| compound | symmetry | case | theory | result |
|---|---|---|---|---|
| Sn3C2Ge | P3m1 | - | PET-OMAD-S (machine-learned potential) | ΔE_f 0.66 eV atom⁻¹ |
| TiSiO4 | Imm2 | - | PBEsol+U | theoretical VBM–CBM gap 4.23 eV |
| Ba2LaSbO6 | R-3 | under biaxial strain of +2% in the (0001) plane, other dimensions fixed | PBE0@PBE | theoretical VBM–CBM gap 5.91 eV |
| NaCl-type PaC | - | - | WC | density of states within about 0.2 eV of the Fermi energy 0.822 states/eV per atom; mean magnitude of the group velocity on the Fermi surface 4.797 10⁵ m/s |